1. aqueous half-reaction [Ru(H2O)6]³⁺ + e⁻ ⇌ [Ru(H2O)6]²⁺: PBE0-D3(BJ)/SMD//B3LYP-D4 with 12 explicit outer waters (remark: the method's mean absolute error on like measurements is 0.19 V; a structure keeps a stray imaginary mode) E°_red (vs. SHE) 0.12 V